{"compound": "Pt5Co2Sn", "space_group": "I4/mmm, no. 139", "method": "DFT-LDA", "DOS within ~0.2 eV of EF [states/eV per atom]": 0.944, "spin polarisation near the Fermi level [%]": -52.87, "largest local magnetic moment (spin contribution) [μ_B]": 1.784}
{"compound": "LaGa6Al", "space_group": "P4/mmm, no. 123", "system": "+2% [110] uniaxial strain", "method": "r2SCAN meta-GGA", "remark": "doubtful", "DOS within ~0.2 eV of EF [states/eV per atom]": 0.350, "strain energy Es [meV atom⁻¹]": -0.807}
{"compound": "BaCuTeO6", "space_group": "P312, no. 149", "method": "DFT (PBEsol)", "DOS within ~0.2 eV of EF [states/eV per atom]": 0.556}
{"compound": "NiAs-type beryllium telluride", "method": "MGGAC", "DOS within ~0.2 eV of EF [states/eV per atom]": 0.088}